First-principles data

We ran LDA on VSi7C8 (space group P3m1) and found that its density of states within about 0.4 eV of the Fermi energy is 0.138 states/eV per atom, its spin polarisation in the vicinity of the Fermi level is 3.48 % and its maximum local spin moment is 0.332 Bohr magnetons.
We ran PBEsol on Co3AgCu4In4 (space group P3m1) and found that its density of states within about 0.4 eV of the Fermi energy is 0.846 states/eV per atom, its spin polarisation in the vicinity of the Fermi level is -39.29 % and its maximum local spin moment is 1.135 Bohr magnetons.
When MnAuZn6 (space group P4/mmm) (AFM stacking of FM (001) layers) is calculated with r2SCAN, the density of states within about 0.4 eV of the Fermi energy is 0.298 states/eV per atom and the maximum local spin moment is 3.519 Bohr magnetons.
We ran PBEsol on Cr2TiNbN4 (space group P2/m) (parallel spins) and found that its density of states within about 0.4 eV of the Fermi energy is 0.440 states/eV per atom, its spin polarisation in the vicinity of the Fermi level is -10.79 % and its maximum local spin moment is 2.100 Bohr magnetons.
When HfScIr2 (space group P42/mmc) is calculated with r2SCAN, the density of states within about 0.4 eV of the Fermi energy is 0.664 states/eV per atom and the ΔE relative to the Fm-3m configuration is 5.879 meV/atom.
When Ta4VW (space group Pmmm) is calculated with HSE06, the density of states within about 0.4 eV of the Fermi energy is 0.983 states/eV per atom.
We ran r2SCAN on FeNi9Pd2 (space group P4/mmm) and found that its density of states within about 0.4 eV of the Fermi energy is 0.937 states/eV per atom, its spin polarisation in the vicinity of the Fermi level is -70.00 % and its maximum local spin moment is 3.133 Bohr magnetons.
When Ag2GeS3 (space group Cm) is calculated with PBEsol, the density of states within about 0.4 eV of the Fermi energy is 0.400 states/eV per atom and the ΔE relative to the Imm2 configuration is 99.73 meV/atom.
We ran PBEsol on FeBi2 (space group I4/mcm) (parallel spins) and found that its density of states within about 0.4 eV of the Fermi energy is 0.936 states/eV per atom, its spin polarisation in the vicinity of the Fermi level is -62.79 % and its maximum local spin moment is 2.424 Bohr magnetons.
We ran r2SCAN on Fe5Zn2Si (space group Cmmm) (remark: not the ground state) and found that its density of states within about 0.4 eV of the Fermi energy is 0.514 states/eV per atom, its spin polarisation in the vicinity of the Fermi level is -11.96 % and its maximum local spin moment is 2.527 Bohr magnetons.
We ran r2SCAN on ZrHfGaC (space group P3m1) (using the ZrNbGaC cell parameters) and found that its density of states within about 0.4 eV of the Fermi energy is 0.329 states/eV per atom.
When CaTiH5 (space group Imma) is calculated with LDA, the density of states within about 0.4 eV of the Fermi energy is 0.375 states/eV per atom and the maximum local spin moment is 0.000 Bohr magnetons.
When AgCuHgGeSe4 (space group Ama2) (+1.2% strain applied along the [100] axis) is calculated with HSE06, the density of states within about 0.4 eV of the Fermi energy is 0.281 states/eV per atom.
When V4Pd5Pt3 (space group C2) is calculated with PBEsol, the density of states within about 0.4 eV of the Fermi energy is 0.793 states/eV per atom.
We ran PBEsol on TaTiP (space group Pnma) and found that its density of states within about 0.4 eV of the Fermi energy is 0.415 states/eV per atom.
We ran optB86b-vdW on Ti6Mn5Al (space group Immm) and found that its density of states within about 0.4 eV of the Fermi energy is 1.021 states/eV per atom.
We ran LDA on NbMoTe4 (space group P-3m1) and found that its density of states within about 0.4 eV of the Fermi energy is 0.478 states/eV per atom.
We ran GFN1-xTB (tight binding) on Ta2Si5C7 (space group R3m) and found that its density of states within about 0.4 eV of the Fermi energy is 0.306 states/eV per atom.
When PtSn2Nb2S10 (space group P-3m1) (at 4 GPa) is calculated with rev-vdW-DF2, the density of states within about 0.4 eV of the Fermi energy is 0.282 states/eV per atom.
We ran r2SCAN on Ru4CoPtAl6 (space group P4/mmm) and found that its density of states within about 0.4 eV of the Fermi energy is 0.557 states/eV per atom.
We ran r2SCAN on Ti3RuZn2 (space group P4/mmm) and found that its density of states within about 0.4 eV of the Fermi energy is 0.552 states/eV per atom.
When ordered Zr0.5Ti0.5AsSe (space group C2/c) is calculated with LDA, the density of states within about 0.4 eV of the Fermi energy is 0.235 states/eV per atom.
We ran r²SCAN+SOC on Ta2Ir5RuGe4 (space group I4/mmm) and found that its density of states within about 0.4 eV of the Fermi energy is 0.420 states/eV per atom.
When Ga7Bi3As2Sb2 (space group R3m) is calculated with WC, the density of states within about 0.4 eV of the Fermi energy is 0.091 states/eV per atom.
When C10H4Bi2S2 (space group P21/c) (-1% (001) biaxial strain) is calculated with r²SCAN+D3(BJ)+SOC, the density of states within about 0.4 eV of the Fermi energy is 0.089 states/eV per atom.
We ran WC on ordered Zr0.75Ti0.25Se (space group Fdd2) (-2.4% (100) biaxial strain) and found that its density of states within about 0.4 eV of the Fermi energy is 0.514 states/eV per atom.
We ran LDA on Ta2OsIr2NiZn2 (space group C222) and found that its density of states within about 0.4 eV of the Fermi energy is 0.442 states/eV per atom.
We ran r2SCAN on NiSiP2 (space group Ima2) and found that its density of states within about 0.4 eV of the Fermi energy is 0.463 states/eV per atom and its ΔE relative to the P-4m2 configuration is 38.92 meV/atom.
We ran TM on HfTiVTa2C5 (space group Pm) (+2.4% (001) biaxial strain) and found that its density of states within about 0.4 eV of the Fermi energy is 0.331 states/eV per atom.
When BiSb3S3 (space group R-3m) (+2% biaxial strain in the (0001) plane) is calculated with HSE06+D3(BJ), the density of states within about 0.4 eV of the Fermi energy is 0.078 states/eV per atom.
We ran HSE12s on ordered CaNiSi0.75Ge0.25 (space group R3) (using the Ca4Pt4Si3Ge cell parameters) and found that its density of states within about 0.4 eV of the Fermi energy is 0.300 states/eV per atom.
We ran LDA on ordered ZrPtSe2.5Te1.5 (space group Pm) (-0.8% strain applied along the [100] axis) and found that its density of states within about 0.4 eV of the Fermi energy is 0.285 states/eV per atom.